We ran r2SCAN ΔSCF on r2SCAN+rVV10 geometries on a Si atom (in Cl4Si2; bonded to Cl and Si, and to N of the surface) of the adsorbed product of the step N-Si(SiCl3)Cl2* + H → N-Si(SiCl3)Cl* + HCl (earlier: Si2Cl6 binds at N-H and loses Cl as HCl; SiCl3 = trichlorosilyl) on β-Si₃N₄(0001) (6.0 NH₂/nm², 6.0 NH/nm²) (surface concentration Γ = 0.67 nm⁻²) (remark: its lab check passed, but had no case like this; the product may have lower forms) and found that its initial-state Si 2p3/2 chemical shift referenced to the substrate signal is 1.15 eV.